Simulation summary

Al6 Co1 Cu2 Ir1 (P3m1), neutral Cu-on-Co antisite (Cu<sub>Co</sub>), 40 atoms per supercell by r2SCAN meta-GGA → mean outward relaxation of the nearest neighbours around the defect 0.053 angstrom, largest atomic shift in the host crystal 0.114 angstrom
Co3 Fe1 Ni3 Pt1 (R-3m), neutral Fe vacancy (V<sub>Fe</sub>), 32 atoms per supercell by DFT (PBEsol) → mean outward relaxation of the nearest neighbours around the defect -0.021 angstrom, largest atomic shift in the host crystal 0.026 angstrom
La2RhNiB2N2 (P-4m2), neutral N vacancy, 32-atom cell by r2SCAN meta-GGA → mean outward relaxation of the nearest neighbours around the defect 0.271 angstrom, largest atomic shift in the host crystal 0.271 angstrom
Br3 Co1 Fr1 (P6<sub>3</sub>/mmc), neutral Br vacancy (V<sub>Br</sub>), 30 atoms per supercell by r2SCAN meta-GGA → mean outward relaxation of the nearest neighbours around the defect 0.328 angstrom, largest atomic shift in the host crystal 0.329 angstrom
B2 Ti3 (P4/mbm), neutral Ti vacancy (V<sub>Ti</sub>) (12-fold site), 30 atoms per supercell by r2SCAN meta-GGA → mean outward relaxation of the nearest neighbours around the defect -0.011 angstrom, largest atomic shift in the host crystal 0.153 angstrom
Ge6 Hf5 Mo5 (P321), neutral Hf vacancy (V<sub>Hf</sub>) (15-fold site), 32 atoms per supercell by r2SCAN meta-GGA → mean outward relaxation of the nearest neighbours around the defect -0.007 angstrom, largest atomic shift in the host crystal 0.292 angstrom
Al3 As1 Ga1 N3 (P3m1), neutral N vacancy (V<sub>N</sub>) (next to 1 Al and 3 Ga), 32 atoms per supercell by r2SCAN meta-GGA → mean outward relaxation of the nearest neighbours around the defect -0.136 angstrom, largest atomic shift in the host crystal 0.235 angstrom
MoS2Cl3 (P21/c), neutral Cl vacancy (site 2 of 3), 24-atom cell by r2SCAN+D3(BJ) → mean outward relaxation of the nearest neighbours around the defect 0.284 angstrom, largest atomic shift in the host crystal 0.297 angstrom
S1 Te7 Zn8 (R3m), neutral Zn vacancy (V<sub>Zn</sub>) (site 8 of 8), 48 atoms per supercell by r2SCAN meta-GGA → mean outward relaxation of the nearest neighbours around the defect -0.167 angstrom, largest atomic shift in the host crystal 0.170 angstrom
Ba2 Hf1 O6 Y1 (Fm-3m), neutral Ba vacancy (V<sub>Ba</sub>), 40 atoms per supercell by r2SCAN meta-GGA → mean outward relaxation of the nearest neighbours around the defect 0.182 angstrom, largest atomic shift in the host crystal 0.183 angstrom
Cd6 S1 Se4 Te1 (Cm), neutral Te-on-Se antisite (Te<sub>Se</sub>) (site 1 of 4), 36 atoms per supercell by r2SCAN meta-GGA → mean outward relaxation of the nearest neighbours around the defect 0.135 angstrom, largest atomic shift in the host crystal 0.150 angstrom
CsSrBiBr6 (P312), neutral Bi-on-Br antisite, 27-atom cell by HSE06 hybrid DFT → mean outward relaxation of the nearest neighbours around the defect 0.157 angstrom, largest atomic shift in the host crystal 0.657 angstrom
Au1 Ba2 Ga3 Ge4 (P-4m2), neutral Ga vacancy (V<sub>Ga</sub>) (4-fold site), 30 atoms per supercell by r2SCAN meta-GGA → mean outward relaxation of the nearest neighbours around the defect 0.121 angstrom, largest atomic shift in the host crystal 0.174 angstrom
Ca2 Ir1 Sn8 (P4/mmm), neutral Sn vacancy (V<sub>Sn</sub>) (site 1 of 3), 33 atoms per supercell by r2SCAN meta-GGA → mean outward relaxation of the nearest neighbours around the defect -0.062 angstrom, largest atomic shift in the host crystal 0.217 angstrom
Be1 Cd1 Hg6 Se8 (P-42m), neutral Hg vacancy (V<sub>Hg</sub>) (site 3 of 3), 32 atoms per supercell by DFT (PBEsol) → mean outward relaxation of the nearest neighbours around the defect -0.207 angstrom, largest atomic shift in the host crystal 0.237 angstrom
Cl6 Sn1 Sr1 Tl2 (R3), neutral Sr-on-Tl antisite (Sr<sub>Tl</sub>) (site 2 of 2), 30 atoms per supercell by HSE06 hybrid DFT → mean outward relaxation of the nearest neighbours around the defect -0.369 angstrom, largest atomic shift in the host crystal 1.520 angstrom
MgNbOsGa (F-43m), neutral Os vacancy, 32-atom cell by r2SCAN meta-GGA → mean outward relaxation of the nearest neighbours around the defect -0.099 angstrom, largest atomic shift in the host crystal 0.102 angstrom
Cd2 Mg1 Te6 Zn3 (Cm), neutral Zn vacancy (V<sub>Zn</sub>) (site 3 of 3), 36 atoms per supercell by r2SCAN meta-GGA → mean outward relaxation of the nearest neighbours around the defect -0.053 angstrom, largest atomic shift in the host crystal 0.236 angstrom
VMo2NbS8 (Cm), neutral S-on-Mo antisite (site 2 of 2), 24-atom cell by r2SCAN+D3(BJ) → mean outward relaxation of the nearest neighbours around the defect 0.075 angstrom, largest atomic shift in the host crystal 0.192 angstrom
Co7 Cr1 (P-6m2), neutral Co vacancy (V<sub>Co</sub>) (site 2 of 3), 24 atoms per supercell by DFT (PBEsol) (remark: doubtful) → mean outward relaxation of the nearest neighbours around the defect -0.022 angstrom, largest atomic shift in the host crystal 0.044 angstrom
NbWS2Se2 (P3m1), neutral Se vacancy (site 4 of 4), 48-atom cell by r2SCAN+rVV10 → mean outward relaxation of the nearest neighbours around the defect 0.151 angstrom, largest atomic shift in the host crystal 0.285 angstrom
In1 Sn3 Te4 (P4/mmm), neutral Te vacancy (V<sub>Te</sub>) (next to 6 Sn), 32 atoms per supercell by DFT (PBEsol) → mean outward relaxation of the nearest neighbours around the defect -0.166 angstrom, largest atomic shift in the host crystal 0.658 angstrom
Cs1 La1 Te2 (P6<sub>3</sub>/mmc), neutral Te vacancy (V<sub>Te</sub>), 32 atoms per supercell by r2SCAN meta-GGA → mean outward relaxation of the nearest neighbours around the defect 0.088 angstrom, largest atomic shift in the host crystal 0.089 angstrom
Ag1 Pd14 Rh1 (Amm2), neutral Ag-on-Pd antisite (Ag<sub>Pd</sub>) (site 3 of 7), 48 atoms per supercell by r2SCAN meta-GGA → mean outward relaxation of the nearest neighbours around the defect 0.017 angstrom, largest atomic shift in the host crystal 0.050 angstrom
Cu1 Nb3 Ru4 (I4/mmm), neutral Cu-on-Nb antisite (Cu<sub>Nb</sub>) (14-fold site), 32 atoms per supercell by r2SCAN meta-GGA → mean outward relaxation of the nearest neighbours around the defect -0.008 angstrom, largest atomic shift in the host crystal 0.135 angstrom
Ag1 Al5 (P4/mmm), neutral Al vacancy (V<sub>Al</sub>) (site 3 of 3), 24 atoms per supercell by r2SCAN meta-GGA → mean outward relaxation of the nearest neighbours around the defect -0.031 angstrom, largest atomic shift in the host crystal 0.071 angstrom
Ag1 Au3 Cu2 Sn2 (Pm), neutral Ag vacancy (V<sub>Ag</sub>), 32 atoms per supercell by r2SCAN meta-GGA → mean outward relaxation of the nearest neighbours around the defect -0.123 angstrom, largest atomic shift in the host crystal 0.347 angstrom
BaIrNiAs2 (I-4m2), neutral Ba vacancy, 25-atom cell by r2SCAN meta-GGA → mean outward relaxation of the nearest neighbours around the defect -0.026 angstrom, largest atomic shift in the host crystal 0.214 angstrom
Co7 Pd1 (P-6m2), neutral Co vacancy (V<sub>Co</sub>) (site 1 of 3), 24 atoms per supercell by r2SCAN meta-GGA → mean outward relaxation of the nearest neighbours around the defect -0.019 angstrom, largest atomic shift in the host crystal 0.024 angstrom
Cd2 Hg4 Se3 Te3 (Cm), neutral Te vacancy (V<sub>Te</sub>) (next to 1 Cd and 3 Hg), 36 atoms per supercell by r2SCAN meta-GGA → mean outward relaxation of the nearest neighbours around the defect -0.144 angstrom, largest atomic shift in the host crystal 1.429 angstrom
Hf3 In1 Zr3 (P6<sub>3</sub>/m), neutral Hf-on-In antisite (Hf<sub>In</sub>), 28 atoms per supercell by r2SCAN meta-GGA → mean outward relaxation of the nearest neighbours around the defect 0.010 angstrom, largest atomic shift in the host crystal 0.034 angstrom
As3 In5 P2 (Cm), neutral In vacancy (V<sub>In</sub>) (site 5 of 5), 30 atoms per supercell by r2SCAN meta-GGA → mean outward relaxation of the nearest neighbours around the defect -0.209 angstrom, largest atomic shift in the host crystal 0.303 angstrom